We ran PET-OMAD-S (machine-learned potential) on MoSi₆W₂ (space group Fmmm, #69) and found that its ΔH_f is -0.50 eV/atom.

When AlIn₅N₆ (space group R3, #146) is calculated with DFT (LDA), the ΔH_f is -0.44 eV/atom.